Within MACE-MPA-0 (machine-learned potential), CoZn2Ge (space group P63/mmc) is found to have a lowest optical phonon at the zone centre (negative if imaginary) of 92.12 cm⁻¹.

AlBr6Sr (space group #225) was studied in MACE-MPA-0 (machine-learned potential), where its lowest optical phonon at the zone centre (negative if imaginary) equals 28.52 cm⁻¹.

Within DFT-PBEsol, double perovskite barium manganese tungstate (remark: not the ground state; doubtful) is found to have a lowest optical phonon at the zone centre (negative if imaginary) of 55.14 cm⁻¹.

Within PET-OMat-S+D3(BJ) (machine-learned potential), S2Se2SnZr (space group #164) is found to have a lowest optical phonon at the zone centre (negative if imaginary) of 18.21 cm⁻¹.

Within PET-OMAD-S (machine-learned potential), Ti5W4 (space group #139) is found to have a lowest optical phonon at the zone centre (negative if imaginary) of 76.59 cm⁻¹.

Within PET-OMat-S (machine-learned potential), AlCo2Cu2Ti3 (space group #25) is found to have a lowest optical phonon at the zone centre (negative if imaginary) of 28.37 cm⁻¹.

Within MACE-MPA-0 (machine-learned potential), LaSe4Sr3 (space group #65) is found to have a lowest optical phonon at the zone centre (negative if imaginary) of 66.74 cm⁻¹.

NiOsSc2 (space group #123) was studied in DFT-PBEsol, where its lowest optical phonon at the zone centre (negative if imaginary) equals 148.3 cm⁻¹.